PBE0-D3(BJ)//ωB97X-D3(BJ) gives the gas-phase dissociation PH2(SH) → PH(SH) + H (remark: not checked against measurements) a dissociation energy at 0 K of 3.05 eV.
r²SCAN with HSE06 band edges predicts that interstitial Na in YAG (Y3Al5O12) (space group Ia-3d) (with the pure elements as reservoirs) (remark: a lower state may be missing; not checked against measurements) has a defect formation enthalpy with the Fermi energy at midgap of 2.39 eV and a stable charge state q at midgap EF of 1 e.
r²SCAN+rVV10 predicts that one Kr atom in porous OSG low-k dielectric (SiCOH) with Si:CH3 = 3:2 (represented by Si27C18O45H54) (deepest energy well in a single cell, centered 2.85 Å from the closest atom of the undisturbed matrix, with a closest contact of 3.07 Å between Kr and H) (remark: not checked against measurements; the glass is a bond-switching model) has an insertion energy (from the gas phase, negative when bound) of -0.24 eV and a change in zero-point energy on dissolution of 0.01 eV.
r²SCAN ΔSCF on r²SCAN+rVV10 geometries predicts that an S atom (bonded to 2 H, and to Ru of the surface) of intact adsorbed H2S on Ru(0001)-p(2×2)-O (θ = 1/4, hcp sites) (θ = 0.99 nm⁻²) has an EB(S 2p3/2) (EF = 0, calibrated to one experimental line) of 163.76 eV.
scalar-relativistic ωB97M-V gives a pair of neutral Rb and Pb atoms in vacuum (energy: CM frame, scattering: classical, potential: repulsive part, state: lowest found) (remark: not checked against measurements) a transport cross section at 100 eV of 5.76 Å², a transport cross section at 300 eV of 3.59 Å², a transport cross section at 1000 eV of 2.02 Å² and a transport cross section at 3000 eV of 1.10 Å².
binary-encounter-Bethe (BEB) theory on Hartree-Fock orbitals with an ωB97M-V threshold gives gaseous MnH(CO)4 (name: tetracarbonylhydridomanganese) (remark: not checked against measurements; Hartree-Fock's electronic state may differ from DFT's) a total EI cross section (70 eV) of 13.6 Å², a total EI cross section (100 eV) of 14.1 Å², a total EI cross section (200 eV) of 12.4 Å², a total EI cross section (500 eV) of 7.93 Å² and a total EI cross section (1000 eV) of 4.99 Å².
BEEF-vdW on rev-vdW-DF2 geometries gives an ordered monolayer of the amine C4H11N (R-NH2 → RNH2*, R = butyl) on bare anatase TiO2(101) (3.45 molecules per nm², 2 per cell) (remark: not checked against measurements) an energy change per molecule on reaction of the gas with the uncoated surface (negative if energy is released) of -1.14 eV.
ωB97M-V//r²SCAN+rVV10 predicts that the reaction O-Hf(C5H5)(NMe2)2* + iPrOH → O-Hf(C5H5)(NMe2)(OiPr)* + HNMe2 (co-reactant's ligand exchange; following O-H* + HfCp(NMe2)3 → O-Hf(C5H5)(NMe2)2* + HNMe2; the grafted Hf is bonded to one O of the surface) on α-cristobalite SiO2(101) with 4.9 single Si-OH groups per nm² (A = 1.63 nm² per surface cell) (remark: not checked against measurements; other bonds change too) has an overall reaction energy, from separated reactants to separated products of -0.80 eV, a reaction energy from separated reactants to adsorbed products, before desorption of -1.34 eV and an E_des (product) of 0.55 eV.
r²SCAN-D4//ωB97X-D3(BJ) gives the gas-phase reaction Hf(N(CH3)2)3Cp + C6H5OH → Hf(OC6H5)(N(CH3)2)3 + CpH (second reactant: a molecular model of a phenolic hydroxyl; surface modeled: an oxidised carbon mask, or a resist) (remark: not checked against measurements) an enthalpy of reaction at 298 K of -3.0 kJ mol⁻¹.
r²SCAN+rVV10 predicts that rutile TiO2 with 2 Al for Ti and 1 Mo for Ti in 8 formula units (lowest arrangement found, stress-free, space group Imm2, the ideal rutile cell's axes a ≤ b) (remark: this method missed its lab check; the cell is polar, so this may be a frozen ferroelectric's response; undoped rutile TiO2 comes out much too soft) has a soft-mode frequency along the a axis of 91 cm⁻¹, a soft-mode frequency along the b axis of 91 cm⁻¹, a polar soft-mode frequency ωSM along c of 214 cm⁻¹, a relative contribution of the soft mode to the lattice dielectric constant along a of 0.13, a proportion of the ionic dielectric response along b arising from the soft phonon of 0.13 and a soft-mode dielectric strength normalised to the sum over all polar phonons (E ∥ c) of 0.21.
LAK on r²SCAN geometries predicts that an In atom (bonded to 6 O at 2.09 to 2.40 Å) in amorphous In-Zn oxide (In:Zn = 1:3) (defect-free, quenched sample 1) (remark: such values missed their lab check, which had only other elements; a learned potential made the glass) has a ¹¹⁵In quadrupolar coupling constant C_Q of 282 MHz.
r²SCAN-D4//PBE0-D3(BJ) predicts that the gas-phase reaction CoCl2(CO) → CoCl2 + CO (remark: this method missed its lab check; a ground state's spin is unsure) has a DH_298 (bond dissociation enthalpy) of 60.4 kJ mol⁻¹.
binary-encounter-Bethe (BEB) theory on Hartree-Fock orbitals with an ωB97M-V threshold predicts that gaseous Rh(OAc)2 (name: bis(acetato)rhodium) (remark: not checked against measurements; Hartree-Fock's electronic state may differ from DFT's) has a total EI cross section (70 eV) of 17.4 Å², a total EI cross section (100 eV) of 17.9 Å², a total EI cross section (200 eV) of 15.3 Å², a total EI cross section (500 eV) of 9.56 Å² and a total EI cross section (1000 eV) of 5.94 Å².
harmonic transition-state theory on optB88-vdW//rev-vdW-DF2 predicts that the formation of SiH2* and hfac* from SiH2OC(CF3)(CHC(CF3)(O))* on the (111) facet of Ir (hfac: hexafluoroacetylacetonate) (remark: the same calculation in rev-vdW-DF2 missed its lab check on barriers; further bonds break past the saddle) has a common logarithm of the rate constant of the back reaction in s⁻¹ per site, at 300 °C and unit coverages of 9.3.
r²SCAN+rVV10 gives wurtzite GaN with B on 8.33% of the cation sites ((0001) film at +2% biaxial strain, one quasi-random Ga44B4N48 cell) an effective CN of Ga of 4.0, an average bond length of Ga of 1.958 Å, an effective CN of B of 3.9, an average bond length of B of 1.667 Å, an effective CN of N of 3.7 and an average bond length of N of 1.908 Å.
DFT (PBEsol) gives Ti-substituted wurtzite ZnO (cation-site fraction 4.17%) with compensating cation vacancies (cation-site fraction 4.17%) (stress-free, Zn44Ti2O48 SQS supercell, one configuration) (remark: not checked against measurements) a kt2 (electromechanical coupling) of 8.0 %.